At the DFT (r2SCAN) level, a (0001) slab of magnesium iron germanide MgFe$_6$Ge$_6$ (P6/mmm) shows a work function Φ of 5.06 eV.
At the DFT (r2SCAN) level, a (112) slab of Nb-Co-Ga compound Nb$_4$CoGa (P4/mcc) (spin polarisation off) shows a work function Φ of 4.20 eV.
At the r2SCAN+rVV10 level, the (01-12) surface of Zr2N2Te (P-3m1) shows a work function Φ of 4.76 eV.
According to DFT (r2SCAN), a (001) slab of Sr-Y-Ni-Ga compound SrYNiGa$_3$ (I$\bar{4}$m2) (spin polarisation off) has a work function Φ of 2.15 eV.
At the DFT (PBEsol) level, a (211) slab of molybdenum antimonide Mo$_3$Sb (Pm$\bar{3}$n) shows a work function Φ of 4.23 eV.
At the DFT (r2SCAN) level, the (111) surface of Ca2PtSi3 (Fmmm) shows a work function Φ of 3.86 eV.
At the DFT (r2SCAN) level, the (0001) surface of Ni2Te (P-3m1) (no spin) shows a work function Φ of 4.22 eV.
According to DFT (r2SCAN), a TbIr2P(210) slab (Pnma) has a work function Φ of 4.00 eV.
According to DFT (r2SCAN), a (010) slab of Sn$_8$Pd$_{39}$Sc$_7$SiB (Imm2) has a work function Φ of 4.67 eV.
At the r2SCAN+rVV10 level, a (120) slab of ordered Pd$_2$In$_{0.5}$Al$_{0.5}$ (Pmn2$_1$) shows a work function Φ of 4.69 eV.
At the DFT (r2SCAN) level, the (011) surface of SrIrIn4 (Pmma) shows a work function Φ of 2.90 eV.
According to DFT (r2SCAN), a (110) slab of magnesium palladium boride Mg$_2$Pd$_6$B (Fm$\bar{3}$m) has a work function Φ of 4.20 eV.
According to r2SCAN+rVV10, a (114) slab of actinium copper arsenide AcCuAs$_2$ (I4/mmm) has a work function Φ of 3.71 eV.
At the DFT (r2SCAN) level, the (201) surface of Rh5Si4 (P21/m) shows a work function Φ of 5.00 eV.
According to DFT (r2SCAN), the (10-12) surface of ScWC2 (P63/mmc) has a work function Φ of 4.46 eV.
At the DFT (r2SCAN) level, a (114) slab of Ti-V-Ru compound TiV$_2$Ru$_2$ (I4/mmm) shows a work function Φ of 3.98 eV.
At the DFT (r2SCAN) level, a (110) slab of Pd-Au-Zn-Al compound Pd$_3$Au$_3$Zn$_2$Al$_4$ (Immm) shows a work function Φ of 4.53 eV.
According to DFT (r2SCAN), a (31$\bar{2}$) slab of WTi$_4$C$_4$N (C2/m) has a work function Φ of 3.61 eV.
At the r2SCAN+rVV10 level, the (211) surface of VTc2Sb (Fm-3m) shows a work function Φ of 4.44 eV.
At the DFT (r2SCAN) level, the (0001) surface of Hf2C (R-3m) shows a work function Φ of 4.62 eV.
According to DFT (r2SCAN), the (112) surface of Ru2NbSn (I4/mmm) has a work function Φ of 4.28 eV.
At the DFT (r2SCAN) level, a (001) slab of Hf-Pd compound HfPd (Cmcm) shows a work function Φ of 4.11 eV.
At the DFT (r2SCAN) level, the (010) surface of HfTa2C2 (Immm) shows a work function Φ of 3.88 eV.
According to DFT (r2SCAN), the (212) surface of ZrZnGa2 (P4/mmm) has a work function Φ of 4.12 eV.
At the DFT (PBEsol) level, the (110) surface of CaPdGe3 (Pm-3n) shows a work function Φ of 3.74 eV.
At the DFT (r2SCAN) level, the (110) surface of NbMo2O6 (P42/mnm) shows a work function Φ of 4.98 eV.
At the DFT (r2SCAN) level, the (013) surface of ZrWMo (Imma) shows a work function Φ of 3.87 eV.
According to r2SCAN+rVV10, the (001) surface of Zn2Al4Cr3Te12 (C2/m) has a work function Φ of 4.47 eV.
At the DFT (r2SCAN) level, a (116) slab of Pd-Au compound PdAu$_7$ (I4/mmm) shows a work function Φ of 5.16 eV.
According to DFT (r2SCAN), a (101) slab of scandium gallium arsenide Sc$_2$GaAs (Cmcm) has a work function Φ of 4.01 eV.
According to DFT (r2SCAN), a (211) slab of hafnium tantalum germanide Hf$_2$TaGe$_2$ (P4/mbm) has a work function Φ of 4.10 eV.
According to DFT (r2SCAN), a CsIrPtSi2(001) slab (I-4m2) has a work function Φ of 1.23 eV.